Computed values

- amorphous phase of InGaZnO₄ (270 K/ps quench), O atom (bonded to 2 In and 1 Zn; 3.49 Å from the defect) at interstitial H (charge -1; as a hydroxyl; nearest metals In at 2.7 Å, In at 2.8 Å, Ga at 3.2 Å, In at 3.5 Å and Zn at 3.5 Å): r²SCAN (remark: not checked against measurements; a learned potential made the glass; it may ionize in a larger cell; metals trap two of the electrons, and in HSE06 such forms are almost never as stable as charge +1; without the cell's charged background, about 0.2 eV higher per unit of positive charge; with the core hole its sign may differ) initial-state O 1s binding-energy shift (relative to its element's mean in the defect-free film) -0.84 eV, initial-state O 1s binding-energy shift (relative to the same atom without the defect) -0.01 eV